Simulation summary

BiSbGeO5 [Cm]; vdW-DF3-opt2 (remark: doubtful: it includes the strain energy of another functional's geometry); enthalpy of mixing ΔH_mix from the Cmc21 end members Bi2GeO5 and Sb2GeO5 5.481 meV atom⁻¹